| Formula | Space group | Case | Theory | Remark | Effective mass of electrons [mₑ] |
|---|---|---|---|---|---|
| Y4S3O4 | Amm2, No. 38 | at 4.5 GPa | SCAN | - | 0.38 |
| MnZnGa4O8 | F-43m | -2% biaxial strain in the (111) plane | GGA-PBEsol | - | 0.22 |
| YH3 | Pmmn, No. 59 | - | HSE | - | 0.43 |
| C12H8AuN5O3 | C2 | -1.5% biaxial strain in the (001) plane | r2SCAN+D3(BJ) | - | 2.23 |
| C20H17ClN2O4 | P1, No. 1 | at 4 GPa | optB88-vdW | doubtful | 4.53 |
| TiSiO4 | Cmmm, No. 65 | - | LDA | - | 0.80 |
| ScAlCl6 | - | ultrathin sheet | LDA | - | 1.66 |
| KInAs | C2/m, No. 12 | - | r²SCAN | doubtful | 0.19 |